DFT results

| Formula | System | Theory | Largest C-Cr-N angle [degrees] |
|---|---|---|---|
| gaseous Cr(CO)4(NH3)⁻ | doublet, anion of: amminetetracarbonylchromium | ωB97X-D3(BJ) | 170 |